Simulation summary

compound & system & method & remark & thermodynamic threshold energy at 0 K [eV] \\
\hline
the gas-phase dissociative electron attachment e⁻ + GaCl2(NiPr2) → GaCl(NiPr2)⁻ + Cl & - & PBE0-D3(BJ)//ωB97X-D3(BJ) & not checked against measurements & 2.12 \\
gas-phase dissociative ionization e⁻ + nacnac → CH3NC(CH3)CHC(CH3)NCH2 + H⁺ + 2 e⁻ & parent molecule: the neutral radical of the N,N'-dimethyl-2,4-pentanediiminato ligand & CCSD(T)//ωB97X-D3(BJ) & not checked against measurements & 15.58 \\